When Zr5ZnSn3 (P63/mcm) is calculated with DFT-r2SCAN, the lattice parameter along the a axis is 8.678 Å and the lattice parameter c is 5.888 Å. When an In atom (with a share of the trapped electrons; neighbours O at 2.10, 2.13, 2.16 and 2.35 Å; nearest metal In at 2.83 Å; 3.87 Å from the defect) at interstitial H (charge -1; as a hydroxyl; nearest metals Ga at 2.4 Å, In at 2.8 Å, In at 3.0 Å, In at 3.1 Å and In at 3.1 Å) in amorphous In-Ga-Zn-O (In:Ga:Zn = 10:1:1) is calculated with DFT-r2SCAN (remark: not checked against measurements; a learned potential made the glass; metals trap two of the electrons, and in HSE06 such forms are almost never as stable as charge +1; includes a lasting rearrangement of the glass; without the cell's charged background, about 0.2 eV higher per unit of positive charge; with the core hole its sign may differ), the ΔEB(In 1s, initial state) with respect to the pristine-film In average is 0.38 eV and the initial-state In 1s core-level binding energy shift relative to the same atom in the defect-free structure is 0.22 eV.